DFT results

* the gas-phase dissociative ionization e⁻ + WS2 → WS + S⁺ + 2 e⁻: PBE0-D3(BJ)//ωB97X-D3(BJ) (remark: not checked against measurements; a ground state's spin is unsure) thermodynamic threshold energy at 0 K 15.78 eV
* the gas-phase dissociative electron attachment e⁻ + InCl2(SMe) → InCl2 + SMe⁻: CCSD(T)//ωB97X-D3(BJ) (remark: not checked against measurements) thermodynamic threshold energy at 0 K 1.03 eV
* gas-phase ion-pair dissociation e⁻ + FeI(CO)2 → Fe(CO)2⁺ + I⁻ + e⁻: B2GP-PLYP-D3(BJ)//ωB97X-D3(BJ) (remark: not checked against measurements) thermodynamic threshold energy at 0 K 6.35 eV
* reaction SnF4(thf)(g) + e⁻ → SnF3(thf)⁻(g, loosely bound fragments) + F(g), thf: tetrahydrofuran: B2GP-PLYP-D3(BJ)//ωB97X-D3(BJ) (remark: not checked against measurements) thermodynamic threshold energy at 0 K 0.99 eV
* gas-phase reaction e + RuCl2(CO)4 → CO⁺ + RuCl2(CO)3 + 2e: B2GP-PLYP-D3(BJ)//ωB97X-D3(BJ) (remark: not checked against measurements) thermodynamic threshold energy at 0 K 15.24 eV
* electron-attachment-induced cleavage of vapor-phase InCl2I into neutral InCl2 and the atomic iodine anion: B2GP-PLYP-D3(BJ)//ωB97X-D3(BJ) (remark: not checked against measurements) thermodynamic threshold energy at 0 K -0.27 eV
* electron-induced ion-pair dissociation of gaseous MnCl(CO)4 into CO⁺ and MnCl(CO)3⁻: r2SCAN-D4//ωB97X-D3(BJ) (remark: not checked against measurements; the double hybrid and the other functionals disagree) thermodynamic threshold energy at 0 K 12.66 eV
* gas-phase ion-pair formation e⁻ + IrMeCl → IrCl⁻ + CH3⁺ + e⁻: ωB97M-V//ωB97X-D3(BJ) (remark: not checked against measurements; a ground state's spin is unsure) thermodynamic threshold energy at 0 K 10.58 eV
* electron-induced loss of a singly charged chlorine cation from gas-phase LuCl2 leaving neutral LuCl and 2 free electrons: ωB97M-V//ωB97X-D3(BJ) (remark: not checked against measurements) thermodynamic threshold energy at 0 K 17.32 eV
* electron-induced loss of a singly charged fluorine cation from gas-phase CoF3 leaving neutral CoF2 and 2 free electrons: PBE0-D3(BJ)//ωB97X-D3(BJ) (remark: not checked against measurements) thermodynamic threshold energy at 0 K 20.43 eV
* gas-phase dissociative ionization e⁻ + Al(NEtMe)3 → Al(NEtMe)2 + NEtMe⁺ (rearranged) + 2 e⁻: PBE0-D3(BJ)//ωB97X-D3(BJ) (remark: not checked against measurements) thermodynamic threshold energy at 0 K 8.98 eV
* the gas-phase dissociative electron attachment e⁻ + Cu(acac)(PH3) → Cu(PH3) + acac⁻, acac: acetylacetonato: ωB97M-V//ωB97X-D3(BJ) (remark: not checked against measurements) thermodynamic threshold energy at 0 K 1.58 eV
* the gas-phase dissociative ionization e⁻ + CFClBrI → CFClI⁺ + Br + 2 e⁻: ωB97M-V//ωB97X-D3(BJ) thermodynamic threshold energy at 0 K 10.29 eV
* gas-phase ion-pair formation e⁻ + RhCp(SMe2) → RhCp⁻ + Me2S⁺ + e⁻: ωB97M-V//ωB97X-D3(BJ) (remark: not checked against measurements; a ground state's spin is unsure) thermodynamic threshold energy at 0 K 9.28 eV
* gas-phase dissociative ionization e⁻ + NiPr → iPr⁺ + N + 2 e⁻, parent molecule: isopropylnitrene: B2GP-PLYP-D3(BJ)//ωB97X-D3(BJ) (remark: not checked against measurements) thermodynamic threshold energy at 0 K 10.33 eV
* electron-attachment-induced cleavage of vapor-phase RuH2 into neutral RuH and the atomic hydrogen anion: r2SCAN-D4//ωB97X-D3(BJ) (remark: not checked against measurements) thermodynamic threshold energy at 0 K 1.97 eV
* electron-induced ion-pair dissociation of gaseous FeH(CO)3 into CO⁺ and FeH(CO)2⁻: B2GP-PLYP-D3(BJ)//ωB97X-D3(BJ) (remark: not checked against measurements; the double hybrid and the other functionals disagree) thermodynamic threshold energy at 0 K 14.91 eV
* gas-phase dissociative ionization e⁻ + Zr(MeCp)2Me(OMe) → Zr(MeCp)Me(OMe) + MeCp⁺ + 2 e⁻: ωB97M-V//ωB97X-D3(BJ) (remark: not checked against measurements; a ground state's spin is unsure) thermodynamic threshold energy at 0 K 11.96 eV
* the gas-phase dissociative ionization e⁻ + SnMeEt → SnMe + C2H5⁺ + 2 e⁻: B2GP-PLYP-D3(BJ)//ωB97X-D3(BJ) (remark: not checked against measurements) thermodynamic threshold energy at 0 K 10.24 eV
* the gas-phase dissociative ionization e⁻ + GeCl3(StBu) → GeCl3 + StBu⁺ (rearranged) + 2 e⁻: B2GP-PLYP-D3(BJ)//ωB97X-D3(BJ) (remark: not checked against measurements) thermodynamic threshold energy at 0 K 9.50 eV
* gas-phase dissociative ionization e⁻ + RuCpEt(CO)2 → RuCp(CO)2 + C2H5⁺ + 2 e⁻: PBE0-D3(BJ)//ωB97X-D3(BJ) (remark: not checked against measurements) thermodynamic threshold energy at 0 K 10.29 eV
* the gas-phase ion-pair formation e⁻ + CoCl(CO) → Co(CO)⁺ + Cl⁻ + e⁻: r2SCAN-D4//ωB97X-D3(BJ) (remark: not checked against measurements) thermodynamic threshold energy at 0 K 8.40 eV
* dissociative electron capture by gaseous Pt(OH)2 to form the Pt(OH)⁻ anion and neutral OH: r2SCAN-D4//ωB97X-D3(BJ) (remark: not checked against measurements; a ground state's spin is unsure) thermodynamic threshold energy at 0 K 1.93 eV
* the gas-phase dissociative electron attachment e⁻ + Ni(MeCp)H → Ni(MeCp) + H⁻: B2GP-PLYP-D3(BJ)//ωB97X-D3(BJ) (remark: not checked against measurements) thermodynamic threshold energy at 0 K 1.75 eV